Computed values

Zn2(NH2)F3 in #17 | r2SCAN+rVV10 | calculated band gap Eg: 3.61 eV
NaSnP in R3m | r2SCAN+rVV10 | volume per atom: 25.6 Å³/atom
Sr2(CN2)F2 in #164 | r2SCAN+rVV10 | ε(0): 6.5
CsAsO3 in #36 | HSE06 | calculated band gap Eg: 5.32 eV
B2 PdAl in #221 | PBEsol | phonon-limited (1/ρ)(dρ/dT) at room temperature: 0.35 % per K
K2SCl6 in #225 | LDA | TDDFT absorption depth at 30.4 nm: 94.3 nm | TDDFT absorption depth at 58.4 nm: 9.2 nm | TDDFT reflectance at 30.4 nm: 0.54 % | TDDFT reflectance at 58.4 nm: 8.4 % | 1/e absorption depth at 30.4 nm normalised to that at 58.4 nm: 10.2
Sr2Ag in #139 | r2SCAN+rVV10 | net magnetization: 0.00 μ_B/atom
Ra2SrF6 in #189 | HSE06 | volume per atom: 17.8 Å³/atom